First-principles data

We ran GAM on InGa$_{3}$AlSb$_{5}$ (#160) ((0001)-plane biaxial strain: +2%) and found that its volume is 34 A^3/atom.

We ran r2SCAN on LiLaTe2 (P-3m1) and found that its volume is 32 A^3/atom.

When Mg$_{2}$PdAl (#194) is calculated with r2SCAN, the volume is 18 A^3/atom.

We ran LDA on Ti2Nb4C3 (P-3m1) and found that its volume is 13 A^3/atom.